First-principles data

Calculations on PrOs2B2 [Fddd] with r²SCAN (remark: metallic, and in good metals electrons carry most of the heat) yield a K/G of 3.08, a longitudinal elastic wave velocity (v_l) of 4.96 km s⁻¹, a shear wave velocity of 2.36 km s⁻¹, an average speed of sound of 2.66 km s⁻¹, a T_Debye of 319 K and a κ_L,min of 0.88 W m⁻¹ K⁻¹. Calculations on Sr3Ca4Sn4 [Immm] with r2SCAN shifted to the HSE06 gap yield a n(0) of 3.75, an electronic part of the relative permittivity (ε_el) of 14.1, a refractive index at 589 nm of 4.39, a zero-frequency electronic birefringence Δn(0) of 0.499, a Δn(589 nm) of 1.399 and a photon energy at which the direct absorption coefficient reaches 1 μm⁻¹ of 0.55 eV.